Crystal & Space group & Theory & net spin moment [μB per atom] & observed \\
\hline
YNi$_2$B$_2$C & I4/mmm & vdW-DF3-opt2 & 0.0 & - \\
rock salt EuO & - & HSE06 & 3.5 & saturation moment per atom = 3.4 μB (NaCl type, 0 K) \\